First-principles data

When one Kr atom in GeSe₂ in the amorphous state (most stable location in one simulation box, center-to-nearest-atom distance in undisturbed glass: 1.89 Å, shortest contact: Kr···Se 3.53 Å) is calculated with rev-vdW-DF2 on r²SCAN+rVV10 geometries (remark: not checked against measurements; a learned potential made the glass; counted from a lower form of the glass), the incorporation energy relative to the isolated gas species (negative if bound) is -0.18 eV.
We ran r²SCAN on r²SCAN+rVV10 geometries on a surface Hf atom (bonded to 6 O, and to Cl of the adsorbate; 1.1 Å below the adsorbate-free surface's top heavy atom) beside intact adsorbed ZrCl4 on pristine monoclinic HfO₂(001) (surface coverage 0.95 nm⁻²) (remark: the surface is metastable, as it has a lower form; partly dissociated, with a bond stretched by over 18%; a bond of the surface opens) and found that its Bader atomic charge q(Hf) in the electronic ground state is 2.63 e and its atoms-in-molecules (AIM) charge on Hf with the core vacancy present and its charge counted is 2.76 e.
We ran LAK ΔSCF on r²SCAN geometries on the nearest metal to an H on metal at an O vacancy holding one H (charge -1; with two electrons trapped on metals) in amorphous indium gallium zinc oxide with an atomic ratio of In:Ga:Zn = 5:1:3 (remark: not checked against measurements; a learned potential made the glass; without the cell's charged background, about 0.2 eV higher per unit of positive charge; most sites may ionize in a larger cell; most sites are probably less stable than at charge +1) and found that its mean shift in In 3d core-electron binding energy (ΔCEBE) across 5 sites where the atom is indium, measured from that element's average in the defect-free film is -0.18 eV, its minimum In 3d core-level binding-energy shift over 5 In sites (relative to the In mean in the defect-free film) is -0.45 eV, its In 3d BE shift vs. the defect-free film's In mean (highest of 5 sites occupied by In) is 0.10 eV, its mean shift in Zn 2p core-electron binding energy (ΔCEBE) across 10 sites where the atom is zinc, measured from that element's average in the defect-free film is -0.17 eV, its minimum Zn 2p core-level binding-energy shift over 10 Zn sites (relative to the Zn mean in the defect-free film) is -0.66 eV and its Zn 2p BE shift vs. the defect-free film's Zn mean (highest of 10 sites occupied by Zn) is 0.66 eV.
When an unsupported (110) film with a thickness of 1.19 nm, made of ZrSi₂ (space group Cmcm, orthorhombic) (20 atomic planes, both surfaces truncated at the Si plane 0.37 Å above the next Si plane) is calculated with PBEsol on rescaled r²SCAN geometries (remark: this method missed its lab check on elements' work functions), the workfunction ϕ is 4.95 eV.
We ran r²SCAN+rVV10 on a parallel-plate capacitor of wurtzite-type Al₀.₆₇Sc₀.₃₃N(0001) with both Mo(110) plates grounded (8 cation planes thick, ordered alloy with zigzag chains of the rarer cation, bcc Mo strained to fit the film, abrupt single-domain model, with Pt in place of the metal of the electrode's first plane at its top interface, polarized away from the top interface) (remark: not checked against measurements; an electrode reconstructed) and found that its bulk-normalized out-of-plane polarization at the film's midplane is 97 %.
We ran RPBE on rescaled r²SCAN geometries on the V_Hf–F complex in HfB₂ (space group P6/mmm, hexagonal) (F adjacent to 6 B and 2 Hf, including the cost of creating the Hf vacancy, relative to gas-phase F₂ and pure hafnium) (remark: not checked against measurements) and found that its solution energy without ZPE correction is 4.84 eV and its E_sol incl. r2SCAN ZPE is 4.87 eV.
When the gas-phase abstraction Ru(CH2CHCH2)2(cod) + H → Ru(cyclo[CH2CH2CHCHCH2CHCHCH])(CH2CHCH2)2 + H2 (cod: 1,5-cyclooctadiene) is calculated with ωB97M-V//ωB97X-D3(BJ) (remark: this method missed its lab check on transition metals' reaction enthalpies), the enthalpy change from reactants to products at 298 K is -23.2 kJ mol⁻¹, the reaction Gibbs energy ΔrG at 100 °C and 1 bar is -39.2 kJ mol⁻¹, the reaction Gibbs energy ΔrG at 200 °C and 1 bar is -43.5 kJ mol⁻¹, the reaction Gibbs energy ΔrG at 300 °C and 1 bar is -48.1 kJ mol⁻¹ and the reaction Gibbs energy ΔrG at 400 °C and 1 bar is -52.6 kJ mol⁻¹.
When an O atom (bonded to 1 In and 2 Zn; 3.03 Å from the defect) at interstitial H (charge -1; as a hydroxyl; nearest metals Zn at 2.5 Å, Zn at 2.6 Å, Zn at 2.6 Å, In at 2.7 Å and In at 2.7 Å) in amorphous In-Zn oxide (In:Zn = 1:2) is calculated with LAK on r²SCAN geometries (remark: such values missed their lab check; a learned potential made the glass; it may ionize in a larger cell; metals trap two of the electrons, and in HSE06 such forms are almost never as stable as charge +1; includes a lasting rearrangement of the glass), the oxygen-17 quadrupolar coupling C_Q is 3.27 MHz.
We ran ωB97M-V//ωB97X-D3(BJ) on the gas-phase oxidative addition Ir(hfac)(CO)₂ + CH₃CH₂I → Ir(C₂H₅)(hfac)I(CO)₂ (hfac: hexafluoroacetylacetonate) and found that its Eckart tunneling correction factor for the highest transition state at 100 °C is 1.1, its Eckart tunneling correction factor for the highest transition state at 200 °C is 1.1, its Eckart tunneling correction factor for the highest transition state at 300 °C is 1 and its Eckart tunneling correction factor for the highest transition state at 400 °C is 1.
We ran DFT-HSE06 on a C-on-Si substitution neighboring a Ge-on-Si substitution in β-Si₃N₄ (spin magnetic moments of 1 and 0 μB in charge states +1 and 0, respectively, metastable in charge state 0) and found that its ΔQ (+1/0) is 4.00 amu^½ Å and its maximum atomic displacement between charge states +1 and 0 is 0.68 Å.
We ran LAK ΔSCF on r²SCAN geometries on a Ga atom (with a share of the trapped electrons; neighbours O at 1.89, 1.89 and 1.96 Å; nearest metal Ga at 2.66 Å; 1.53 Å from the defect) at an O vacancy (charge 0; the missing O was bonded to 3 Ga; nearest metals Ga at 1.5 Å, Ga at 1.6 Å, Ga at 2.4 Å, In at 3.4 Å and Ga at 3.4 Å) in amorphous In-Ga oxide (In:Ga = 1:1) (remark: not checked against measurements; a learned potential made the glass) and found that its XPS chemical shift ΔEb of the Ga 2p level relative to its mean in the defect-free film is -0.43 eV.
When a Ni-on-Al substitution in ordered Ga₀.₇₅Al₀.₂₅P (space group P4̄3m, cubic) (alloy with ordered site occupancies) is calculated with DFT-HSE06, the closest nickel–phosphorus distance, charge state 0 is 2.28 Å, the displacement of Ni from the lattice site in charge state 0 is 0.01 Å, the closest nickel–phosphorus distance, charge state -1 is 2.30 Å, the displacement of Ni from the lattice site in charge state -1 is 0.13 Å, the closest nickel–phosphorus distance, charge state -2 is 2.27 Å and the displacement of Ni from the lattice site in charge state -2 is 0.02 Å.
When the gas-phase protonolysis TS for WBr₄F + HF → WBr₃F₂ + HBr (doublet PES) is calculated with ωB97X-D3(BJ), the bond-forming H···Br distance is 1.58 Å and the forming-bond H-Br Mayer BO is 0.67.
We ran DFT-PBEsol on O diffusion along the Σ13 (510)[001] symmetric tilt grain boundary in bcc W (remark: the same calculation in r2SCAN missed its lab check) and found that its energy of the segregated solute minus that at its most stable site in bulk W is -3.21 eV.
When Si–Br bond cleavage in SiH₃-Br by HF in aqueous solution (3 extra explicit H2O, [etchant] = 1 M, associative pathway) is calculated with ωB97M-V/C-PCM//B3LYP-D4 (remark: this method missed its lab check; no saddle was found, so a constrained structure stands in for it), the Gibbs energy at 25 °C of the second transition state, where the silicon–bromine bond breaks, referenced to infinitely separated reactants is -4.2 kJ mol⁻¹.
We ran rev-vdW-DF2 on Mn substituting for Al at the coincidence interface of Al-terminated θ-CuAl2(001) with two sheets of graphene (one solute atom per 1.08 nm², matched at 3:20 surface cells, rotated by 15°, graphene strained by 3.5% and -0.4%) (remark: the same calculation in r2SCAN missed its lab check; an idealized interface, with no sites tried inside the graphene) and found that its Rice-Wang change in work of separation per solute atom, solute on the CuAl₂ fracture surface (negative if embrittling) is -0.04 eV.
When an O vacancy neighboring interstitial H in ZrSiO₄ (space group I4₁/amd, tetragonal) (charge +1, atom: Si with 1 H at 1.52 Å and 3 O at 1.61 Å, 1.5 Å from the defect) is calculated with DFT-r2SCAN (remark: the H fills the vacancy), the ground-state q_Bader(Si) is 3.08 e and the defect-induced change in the Bader charge on silicon is -0.11 e.
We ran rev-vdW-DF2 on Ru(cod)(CO)3 adsorbed on Ru(0001) precovered with 10.1 H per nm² (1.59 nm² cell, cod: 1,5-cyclooctadiene) (remark: this method missed its lab check on clean surfaces; a bond is so stretched that an adsorbate may be little more than its pieces; a ligand is bound by another atom than usual; the search may have missed a lower arrangement of the layer) and found that its ΔE_ads (negative for stable adsorption) is -3.45 eV and its coverage-induced change in adsorption energy from the clean surface (positive if weaker) is 0.66 eV.
When the gas-phase oxidative addition of HF to Rh(acac) to give RhH(acac)F (acac: acetylacetonate) is calculated with transition-state theory with Eckart tunneling on PBE0-D3(BJ)//ωB97X-D3(BJ) (remark: the same calculation in ωB97M-V missed its lab check on rates; a ground state's spin is unsure; needs a change of spin, so may be far slower; another path, which needs no crossing of spins, may set the rate; may be far slower at low pressure), the common logarithm of the limiting high-pressure second-order rate constant in cm³/(molecule·s) at 100 °C via the singlet pathway is -13.2, the common logarithm of the limiting high-pressure second-order rate constant in cm³/(molecule·s) at 200 °C via the singlet pathway is -13.2, the common logarithm of the limiting high-pressure second-order rate constant in cm³/(molecule·s) at 300 °C via the singlet pathway is -13.2 and the common logarithm of the limiting high-pressure second-order rate constant in cm³/(molecule·s) at 400 °C via the singlet pathway is -13.2.
We ran DFT-HSE06 on a Zn-on-Mo substitution in 2H-MoTe₂ (remark: this charge state isn't settled) and found that its closest zinc–tellurium distance, charge state -2 is 2.65 Å, its displacement of Zn from the lattice site in charge state -2 is 0.97 Å, its closest zinc–tellurium distance, charge state -3 is 2.74 Å and its displacement of Zn from the lattice site in charge state -3 is 0.12 Å.
We ran r²SCAN+rVV10 on the reaction Si-H* + Ge(NMe2)4 → Si-Ge(NMe2)3* + HNMe2 (ligand exchange on a hydrogen-ended surface) on Si(100)-(2×1):H (one H per dimer atom) (A_cell = 1.18 nm²) (remark: not checked against measurements) and found that its forward barrier from the adsorbed state is 0.92 eV, its energy of the transition state with respect to the infinitely separated reactants is 0.25 eV, its reverse barrier from the adsorbed products is 1.33 eV and its overall energy barrier including desorption (largest rise from any state to a subsequent one) is 0.92 eV.
We ran DD-r²SCAN on a Ca-on-Al substitution neighboring an Al vacancy in 2H-AlN (spin magnetic moments of 2 and 1 μB in charge states -2 and -3, respectively, metastable in charge state -2) (remark: the pair isn't bound at some charges; such values missed their lab check) and found that its lattice relaxation energy in charge state -2, starting from the relaxed structure of charge state -3 is 0.76 eV, its electron–phonon coupling strength (Huang–Rhys factor) in charge state -2, from the geometry of charge state -3 is 12, its effective phonon energy ħΩ in charge state -2, along the -2/-3 configuration coordinate is 55 meV, its lattice relaxation energy in charge state -3, starting from the relaxed structure of charge state -2 is 0.85 eV, its electron–phonon coupling strength (Huang–Rhys factor) in charge state -3, from the geometry of charge state -2 is 13 and its effective phonon energy ħΩ in charge state -3, along the -2/-3 configuration coordinate is 59 meV.
We ran ωB97X-D3(BJ) on gaseous Zr(tBu)(OMe)3⁻ (doublet, anion of: (tert-butyl)trimethoxozirconium) (remark: the ion is at best metastable) and found that its Zr–C distance (center to ligand) is 2.327 Å, its distance from the Zr centre to the nearest ligand O atom is 1.999 Å, its max. central atom-ligand distance d(Zr-O) is 2.016 Å, its C-Zr-O bond angle (min.) is 90 degrees, its maximum C-Zr-O angle is 127 degrees and its smallest O–Zr–O bond angle is 98 degrees.
We ran binary-encounter-Bethe (BEB) theory on G0W0 levels//ωB97X-D3(BJ) on gaseous InCl3(AsH3) (name: (arsine)trichloroindium) (remark: not checked against measurements) and found that its Maxwellian electron-impact ionization rate coefficient at Te = 2 eV is 4.2e-16 m³/s, its Maxwellian electron-impact ionization rate coefficient at Te = 3 eV is 3.9e-15 m³/s, its Maxwellian electron-impact ionization rate coefficient at Te = 5 eV is 2.7e-14 m³/s and its Maxwellian electron-impact ionization rate coefficient at Te = 10 eV is 1.4e-13 m³/s.